DFT results

compound & case & theory & remark & result \\
\hline
interstitial H near the interface of amorphous Al2O3 on amorphous InGaZn4O7 & 3.9 Å into the amorphous InGaZn4O7 from interface 2, bonded to 1 O at charge +1, bonded to 1 In + 1 Zn at charge -1 & HSE06 & one site in one model; one charge is only metastable; the glass itself may hold the carrier; includes a wider rearrangement of the stack; its depth differs with its charge; this method missed its lab check & Fermi level above the amorphous InGaZn$_4$O$_7$ VBM at which charge states +1 and -1 have equal formation energy 3.03 eV; thermodynamic transition level (+1/-1), energy below the conduction band minimum of amorphous InGaZn$_4$O$_7$ -0.56 eV; Fermi level above the amorphous Al$_2$O$_3$ VBM at which charge states +1 and -1 have equal formation energy 3.25 eV; thermodynamic transition level (+1/-1), energy below the conduction band minimum of amorphous Al$_2$O$_3$ 2.19 eV \\
In_Hf near the a-HfO$_2$/a-InGaZn$_4$O$_7$ interface & a-HfO$_2$ side, 0.7 Å from interface 1, site with 5 O nearest neighbors & HSE06 & one site in one model; a metastable level; this method missed its lab check & Fermi level above the amorphous InGaZn$_4$O$_7$ VBM at which charge states +1 and 0 have equal formation energy 1.64 eV; thermodynamic transition level (+1/0), energy below the conduction band minimum of amorphous InGaZn$_4$O$_7$ 0.84 eV; Fermi level above the amorphous HfO$_2$ VBM at which charge states +1 and 0 have equal formation energy 1.36 eV; thermodynamic transition level (+1/0), energy below the conduction band minimum of amorphous HfO$_2$ 4.19 eV; Fermi level above the amorphous InGaZn$_4$O$_7$ VBM at which charge states 0 and -1 have equal formation energy 1.44 eV; thermodynamic transition level (0/-1), energy below the conduction band minimum of amorphous InGaZn$_4$O$_7$ 1.04 eV \\